Calculated properties

SnAgDy in P6<sub>3</sub>mc, (10-10) face, 4.1 Å slab
functional: LDA+U
work function φ: 4.39 eV

Cu<sub>2</sub>Co in P-6m2, (11-20) face, 3.7 Å slab
functional: GGA-PBEsol
work function φ: 4.60 eV